Simulation summary

Q: What does DFT-PBEsol give for AlTa2C MAX phase (P63/mmc) (-2% (11-20) biaxial strain)?
A: The electronic DOS in a window of about ±0.2 eV centered on the Fermi energy is 0.321 states/eV per atom, the elastic strain energy is 14.15 meV per atom and the ⟨σ∥⟩ (tension positive) is -7.921 GPa.

Task: estimate the HSE06+D3(BJ) result for Sn3Se4Te2 (P-3m1).
Answer: V/N 26.3 Å³/atom

Q: What does DFT-r2SCAN give for La3NOS2 (C2/m)?
A: The d_min(La–first shell) is 2.261 Å and the distance from La to its farthest first-shell neighbor is 2.484 Å.

Q: What does DFT (LDA) give for Cs2O8IBr (I-4m2)?
A: The highest Γ-point phonon frequency of the simulation cell is 844.4 cm-1.

Task: estimate the SG4 result for InB4NAs4 (R3m).
Answer: V/N 14.0 Å³/atom

Task: estimate the DFT (LDA) result for TiHf2C2 (R-3m).
Answer: formation energy per atom -0.79 eV/atom

Task: estimate the DFT-HSE06 result for AlScSr2O6 (Fm-3m) (fixed Sr2TiAlO6 cell).
Answer: electronic DOS in a window of about ±0.2 eV centered on the Fermi energy 0.394 states/eV per atom

Q: What does DFT-PBEsol give for NaSr2LaTe4 (P2/m)?
A: The harmonic average of the effective mass of holes over crystal directions is 0.457 m_e, the Voigt–Reuss–Hill shear modulus is 20.06 GPa, the Young's modulus E in the Hill approximation is 50.64 GPa, the νH is 0.262 and the longitudinal wave speed cL in a polycrystal is 3.498 km/s.

Q: What does DFT-r2SCAN give for wolframite-type TaScO4 (-1% [100] uniaxial strain)?
A: The lowest zone-center optical phonon frequency (negative if imaginary) is 115.8 cm-1, the average electronic part of the relative permittivity is 4.661 and the directionally averaged long-wavelength refractive index is 2.159.

Task: estimate the PET-OMAD-S (machine-learned potential) result for ordered AgGa0.5Al0.5S2 (I-4).
Answer: C44 22.01 GPa, νH 0.373, longitudinal wave speed cL in a polycrystal 4.670 km/s, speed of sound (shear waves, polycrystal) 2.102 km/s and Debye characteristic temperature from elastic data 256.5 K

Task: estimate the DFT-r2SCAN result for Cu3RbSSe (P3m1).
Answer: harmonic average of the effective mass of holes over crystal directions 0.622 m_e

Task: estimate the DFT-PBEsol result for CuPt2Mo (P4/mmm).
Answer: bulk modulus B 255 GPa